Within r2SCAN, from the Fermi surface, SrPtZn4 (P-6m2) is found to have a direction-averaged plasma frequency of 5.58 eV.